Calculated properties

At the r²SCAN level, Co7P25 (No. 148) shows a magnetic moment per atom of 0.00 μB/atom. According to r²SCAN, Nb2NiAl3 (No. 194) has a magnetic moment per atom of 0.00 μB/atom. At the r2SCAN+rVV10 level, In2SiTe5 (No. 4) shows a magnetic moment per atom of 0.00 μB/atom. At the r²SCAN level, Mn4Ni4SbAs3 (No. 215) shows a magnetic moment per atom of 1.34 μB/atom. At the r²SCAN level, BaCaSi (No. 129) shows a magnetic moment per atom of 0.00 μB/atom. According to r2SCAN+rVV10, CdBr2 (Pa-3) has a magnetic moment per atom of 0.00 μB/atom. At the r2SCAN+U level, Ni2PdF6 (No. 136) shows a magnetic moment per atom of 0.00 μB/atom. According to HSE06, LiMnGaF6 (No. 150) has a magnetic moment per atom of 0.19 μB/atom. According to r2SCAN+rVV10, CuZrSbO5 (P21/c) has a magnetic moment per atom of 0.00 μB/atom. At the r²SCAN level, GeNbO4 (No. 12) shows a magnetic moment per atom of 0.00 μB/atom. At the r²SCAN level, Co8NiPd (No. 83) shows a magnetic moment per atom of 1.66 μB/atom. At the r2SCAN+rVV10 level, La3NbS5 (No. 11) shows a magnetic moment per atom of 0.00 μB/atom.